Ba3NiO4 (R-3c), Si incorporated on the O sublattice (Si_O) (next to 1 Ni), 6.25% Si doping by r2SCAN -> cell spin magnetic moment 8 μB, largest local spin magnetic moment μ_spin 1.413 μB
W5Mo4, (100) film, about 9 Å thick, with Ru for the outermost W by BLYP -> work function φ 3.44 eV